Simulation summary

r2SCAN+rVV10 run on (111)-oriented bixbyite Y2O3 fluorinated to 3.1 bridging F per nm² and then covered with 2.1 adsorbed HF per nm², 1.94 nm² cell (remark: from a provisional projection) finished: pre-modification mean ICOHP of the back bonds to Y that survive, at surface O that becomes bonded to 1 added H = -4.43 eV, post-modification mean ICOHP of surviving back bonds to Y at surface O bonded to 1 added H = -2.43 eV